Computed values

* trigonal NiCu3In2 [P-3m1]: HSE06 V/N 15 Å^3/atom
* Ta2NbCo6Ga3 [Immm]: PBEsol V/N 13 Å^3/atom
* PdCuZn [I4mm]: r2SCAN V/N 13 Å^3/atom
* trigonal KAgPbF6 [P312]: SevenNet-0 (machine-learned potential) V/N 20 Å^3/atom
* trigonal TaV3Ga2C2 [P3m1]: HISS V/N 12 Å^3/atom
* SnSTe [C2/m]: LDA V/N 27 Å^3/atom
* cubic Rh2CuPb [Fm-3m]: r2SCAN V/N 15 Å^3/atom
* Ga2AsBi [R3m]: PET-OMat-S (machine-learned potential) V/N 29 Å^3/atom